Simulation summary

formula; symmetry; functional; calculated minimum direct band gap [eV]
V2NbTaO10; Amm2; GW (G0W0@r2SCAN); 3.204